compound & symmetry & method & result \\
\hline
Ba4InIrO8 & Cmmm & DFT (r2SCAN) & elastic constant C11 172 GPa; elastic constant C12 68.1 GPa; elastic constant C13 71.3 GPa; elastic constant C22 187 GPa; elastic constant C23 66.8 GPa; elastic constant C33 167 GPa \\
Mg5Ag4 & P63/mcm & DFT (r2SCAN) & closest Mg–Ag contact distance 2.75 Å; nearest-neighbour spacing d(Mg–Mg) 2.88 Å \\
tetragonal BaAl2Ge2 & I4/mmm, no. 139 & DFT (r2SCAN) & Ge 4p orbital occupancy per atom 3.0; mean energy of the filled germanium 4p states measured from the Fermi level -2.94 eV \\
triclinic LaMnGeO5 & P-1, no. 2 & r²SCAN+U & elastic constant C45 6.6 GPa; elastic constant C46 -2.8 GPa; elastic constant C56 0.1 GPa \\